Hf1 N1 Zr4 (110) surface (space group P-1), 3.7 Å thick film by r²SCAN => γ_surf 1.94 J/m²
Al2PAs (space group Pca21), (100) surface, 6.8 Å film by PET-OMat-S (machine-learned potential) => γ_surf 0.34 J/m²
Ge1 Ir1 La1 (001) surface (space group P2_13), 6.5 Å thick film by r²SCAN => γ_surf 1.30 J/m²
Ca1 Ga2 Ge1 Pd1 (100) surface (space group I4mm), 6.2 Å thick film by vdW-DF3-opt1 => γ_surf 1.07 J/m²
Ge1 S1 Y1 (100) surface (space group P4/nmm), 11.2 Å thick film by PET-OMAD-S (machine-learned potential) => γ_surf 1.28 J/m²
Ca2FeReO6 (space group P21/c), (010) surface, 5.5 Å film by vdW-DF2 (remark: doubtful: it includes the strain energy of another functional's geometry) => γ_surf 0.89 J/m²
Se8 Sn2 Zr3 (110) surface (space group C2/m), 20.0 Å thick film by HSE06 => γ_surf 0.35 J/m²
As1 Au1 Te1 (100) surface (space group C2/m), 11.5 Å thick film by GGA-PBEsol => γ_surf 0.49 J/m²
Mg1 Pd6 Zn5 (010) surface (space group Cmmm), 18.4 Å thick film by PET-OMAD-S (machine-learned potential) => γ_surf 1.46 J/m²
Ag1 Ga2 Sc2 (100) surface (space group P4/mbm), 10.1 Å thick film by optB88-vdW (remark: doubtful: it includes the strain energy of another functional's geometry) => γ_surf 1.60 J/m²
Ga5P4As (space group I-4m2), (100) surface, 5.8 Å film by r²SCAN => γ_surf 0.92 J/m²
Ge4 La1 Sr1 (100) surface (space group I-4m2), 9.0 Å thick film by PET-OMAD-S (machine-learned potential) => γ_surf 0.62 J/m²
Au2In (space group I4/mcm), (101) surface, 6.8 Å film by r2SCAN+D3(BJ)-ATM => γ_surf 0.83 J/m²
Ba1 Sb2 Zn2 (010) surface (space group Pnma), 6.7 Å thick film by GGA-PBEsol => γ_surf 0.55 J/m²
Rh1 Ru4 Sc5 (110) surface (space group P4/mmm), 6.7 Å thick film by optB88-vdW (remark: doubtful: it includes the strain energy of another functional's geometry) => γ_surf 2.11 J/m²
Al3 Fe2 Ru1 (110) surface (space group P4/mmm), 4.1 Å thick film by r²SCAN (remark: doubtful: it includes the strain energy of another functional's geometry) => γ_surf 1.76 J/m²
V4Rh (space group C2/m), (001) surface, 13.1 Å film by rev-vdW-DF2 (remark: doubtful: it includes the strain energy of another functional's geometry) => γ_surf 3.09 J/m²
Ag2 Ca3 Mg1 (110) surface (space group P4/mmm), 10.3 Å thick film by PET-MAD-S 1.6 (machine-learned potential) => γ_surf 0.63 J/m²
Cr1 La1 O1 Se2 (010) surface (space group C2/m), 3.9 Å thick film by GGA-PBEsol => γ_surf 0.65 J/m²
Nb2 Ti1 (101) surface (space group I4/mmm), 12.4 Å thick film by r²SCAN => γ_surf 2.06 J/m²
Rh1 Sr2 (111) surface (space group Fm-3m), 8.3 Å thick film by r2SCAN+D3(BJ) => γ_surf 0.57 J/m²
Mg3Bi2 (space group R-3c), (0001) surface, 14.3 Å film by PET-MAD-S 1.6 (machine-learned potential) => γ_surf 0.38 J/m²
Ta3MnRu2 (space group P4/mmm), (110) surface, 4.3 Å film by HSE06 (remark: doubtful: it includes the strain energy of another functional's geometry) => γ_surf 2.70 J/m²
ThCr2Si2-type SrRh2As2 (101) surface, 15.2 Å thick film by r²SCAN => γ_surf 0.86 J/m²
FeAs4 (space group C2/m), (001) surface, 9.3 Å film by rev-vdW-DF2 (remark: doubtful: it includes the strain energy of another functional's geometry) => γ_surf 1.30 J/m²
Ni1 Si2 Sr1 (10-10) surface (space group R-3m), 5.6 Å thick film by r2SCAN+rVV10 => γ_surf 1.47 J/m²
V2MoPd (space group P4/mmm), (110) surface, 8.7 Å film by HSE06 (remark: doubtful: it includes the strain energy of another functional's geometry) => γ_surf 2.16 J/m²
Ge1 O4 Ra2 (001) surface (space group I4/mmm), 6.7 Å thick film by r2SCAN-L (remark: doubtful: it includes the strain energy of another functional's geometry) => γ_surf 0.27 J/m²
Mn2Co3Al (space group Cmmm), (010) surface, 17.8 Å film by optB88-vdW (remark: doubtful: it includes the strain energy of another functional's geometry) => γ_surf 2.97 J/m²
ordered IrIn0.5Ga0.5 (110) surface (space group P4/mmm), 12.6 Å thick film by r2SCAN+SOC => γ_surf 1.61 J/m²
TiCoNi2Al2 (space group Cmmm), (010) surface, 12.4 Å film by HISS (remark: doubtful: it includes the strain energy of another functional's geometry) => γ_surf 1.52 J/m²
C1 Hf2 Ni1 (110) surface (space group Cmcm), 6.5 Å thick film by HSE06 (remark: doubtful: it includes the strain energy of another functional's geometry) => γ_surf 2.69 J/m²